First-principles data

crystal, space group, functional, absorption of a small sphere in water (400 to 700 nm) [μm²/μm³], absorption of a small sphere in water (700 to 1350 nm) [μm²/μm³]
MgPdIr2O6, "Cmmm, no. 65", r2SCAN, 7.7, 8.9
ordered Mg2In2.5Ga0.5, "P4/mmm, no. 123", r2SCAN, 4.9, 1.6
Ba3Pt2Au3, "Cmcm, no. 63", r2SCAN, 17, 7.6
PdGaGe, "F-43m, no. 216", r2SCAN, 11, 6.2